Calculated properties

At the PBEsol level, rhombohedral Sn<sub>2</sub>STe in #166 shows a V/N of 27 Å^3/atom.
According to r²SCAN, orthorhombic SnGeSi(1 0 0) surface in #46 (slab thickness 4.1 Å, H-passivated) has an electron affinity χ of 3.0 eV.
At the r²SCAN level, the (11-20) surface of InBP2 in R3m (7.3 Å film) shows a γ<sub>surf</sub> of 0.2 J m-2.
According to PBE, rhombohedral Pb<sub>4</sub>S<sub>2</sub>SeTe(11-20) surface in #160 (film thickness 6.6 Å) has an average nearest-neighbor distance ⟨d<sub>NN</sub>⟩ of 2.760 Å, a separation of the film's two opposite outermost atomic planes of 4.731 Å and a shortest interatomic contact of 2.536 Å.
According to PBEsol+U, monoclinic chromium(II) fluoride(0 1 0) surface in #14 (film thickness 4.6 Å) has a net magnetization of 1.3 Bohr magnetons per atom.
At the PBE level, hexagonal-diamond germanium(11-20) surface in #194 (slab thickness 8.1 Å, H-passivated) shows an IP of 4.7 eV.
At the r2SCAN+rVV10 level, rhombohedral IGZO(11-20) surface in #160 (film thickness 5.0 Å) shows a γ<sub>surf</sub> of 1.5 J m-2.
At the PBE level, trigonal Si<sub>6</sub>SnGe<sub>5</sub> in #157 (remark: doubtful: it includes the strain energy of another functional's geometry) shows an E<sub>f</sub> of 0.1 eV/atom.
At the PW91 level, orthorhombic Mo<sub>2</sub>GeSi<sub>3</sub>(0 1 0) surface in #38 (film thickness 6.8 Å) shows a work function Φ of 4.4 eV.
According to HSE06, a Hf<sub>Zr</sub> (q = 0) center in monoclinic HZO in #7 (periodic cell with 24 atoms) has a theoretical max. energy gap near E<sub>F</sub> of 5.649 eV and a theoretical occupied-unoccupied gap of 5.649 eV.
According to PBE, a neutral Cu-on-Al antisite in Hf2CuAl3 in R-3m (24-atom cell, from the pure elements) has an E<sub>f</sub> of 0.6 eV.
According to PBEsol, a Fe<sub>Ga</sub> center (site 2 of 2) in rhombohedral In<sub>2</sub>Ga<sub>2</sub>As<sub>3</sub>Sb in #160 (substituted fraction x = 1/8) (remark: doubtful: the moment doesn't fit the electron count, so bands are partly filled on this k-mesh) has a theoretical occupied-unoccupied gap of 0.000 eV.
According to r²SCAN, TiMo2S4 in C2/m has a D(E) averaged from about 0.2 eV below to about 0.2 eV above E<sub>F</sub> of 0.647 states/eV per atom.
At the PBEsol level, As substituting for Si (site 2 of 5) in Ge9Si5 in Cm (1 in 15) shows a lattice constant a of 6.877 Å, a lattice parameter b of 3.964 Å, a unit-cell parameter c of 22.70 Å, a mean dopant–neighbour distance over the 4 closest atoms of 2.505 Å and a ΔV/V (per-atom volumes) of 0.588 %.
According to PBE, cubic ZnCd<sub>3</sub>Te<sub>4</sub> in #215 has a theoretical VBM–CBM gap of 0.7 eV.
At the LDA level, HfTi2 in C2/m shows a V/N of 18 Å^3/atom.